Computed values

With HSE06+BSE, we obtain for K4WO5 (I4) a lowest direct exciton binding energy of 1.612 eV, an energy of the first bright exciton of 3.696 eV and a n at 589 nm including e–h interaction of 1.825.

With PBEsol, we obtain for Cd5Al2 (I4/mmm) (at 2.5 GPa) an average volume per atom of 19.8 Å3/atom.